[r²SCAN+rVV10 with HSE06 band edges] P-3m1 SrMg2Bi2(10-11) on Pnma Li3PO4(100): VBM of the film relative to the substrate = 4.91 eV, CBM of the film relative to the substrate = -2.49 eV
[r2SCAN] a-Mg0.8Al0.2O1.1 on a Si substrate (remark: a learned potential made the glass; this method failed its lab check): density ρ of the insulating film = 2.866 g/cm3, high-frequency dielectric constant of the insulator = 2.799
[r2SCAN] Ta2Co/Ge(001) metal-semiconductor junction: interfacial energy per unit area (γ_int) = 0.79 J/m²
[HSE06 with r²SCAN's spin-orbit shift] bilayer with Mo0.25W0.75Se2 on top of WTeS: calculated energy gap of the bottom layer = 1.649 eV, calculated energy gap of the top layer = 1.741 eV
[r²SCAN+rVV10] NdSe(100)/Ta2Si(101) stack: work of separation per unit area = 1.85 J/m², minimum interfacial distance = 2.68 Å, work function difference (film minus the substrate) = -1.44 eV
[r²SCAN+rVV10] Cu3Al(100)/rhombohedral CuAlO2(01-12) stack: minimum interfacial distance = 1.89 Å, interface dipole = 0.65 eV
[r²SCAN+rVV10] Ti3Al(10-10)/Ta2O5(100) stack (remark: this method failed a lab check: work of separation): work of separation per unit area = 3.23 J/m²
[r²SCAN+rVV10 with HSE06 band edges] Nb3Sn(100)/Ca3WO6(010) interface (remark: this method failed a lab check: a barrier's change between two metals on one substrate): electron barrier height = 0.46 eV, hole barrier height = 4.16 eV
[r²SCAN+rVV10 with HSE06 band edges] Pm-3m KTaO3(110) on Fm-3m ZrO2(110): VBM of the film relative to the substrate = -0.61 eV, CBM of the film relative to the substrate = -2.17 eV
[r²SCAN+rVV10 with HSE06 band edges] Fm-3m Pt(111) on Pnma GdAlO3(110) (remark: this method failed a lab check: a barrier's change between two metals on one substrate; 4f levels left out): electron barrier height = 3.80 eV, hole barrier height = 3.04 eV
[r²SCAN+rVV10 with HSE06 band edges] ScRh3(110)/GdGaO3(001) interface (remark: this method failed a lab check: a barrier's change between two metals on one substrate; 4f levels left out): electron barrier height = 2.45 eV, hole barrier height = 3.37 eV
[r²SCAN with HSE06 band edges] Pd3B on GaN(10-10) (remark: this method failed its lab check): electron barrier height = 1.00 eV, hole barrier height = 2.15 eV
[r²SCAN+rVV10] Au(111)/YIr2(111) stack: work of separation per unit area = 3.38 J/m², minimum interfacial distance = 2.73 Å, work function difference (film minus the substrate) = 1.37 eV
[r2SCAN] TiSb2/AlN(000-1) metal-semiconductor junction: interfacial energy per unit area (γ_int) = 2.10 J/m²
[r²SCAN with HSE06 band edges] a-ZrO2 covered by crystalline Re3Ti, interfacial oxygen 4.5 nm⁻² (remark: a learned potential made the glass; doubtful): hole barrier height = 3.767 eV
[r2SCAN] Y dopant on the interfacial Co site of the CoSi2(001)/Si(001) contact, sevenfold interface structure, areal density 1.69 × 10¹⁴ cm⁻² (remark: another sort of site lies lower; a lone dopant may differ; an idealized interface; this method failed its lab check): Schottky barrier height for electrons, φ_Bn = 0.14 eV, SBH for holes = 0.63 eV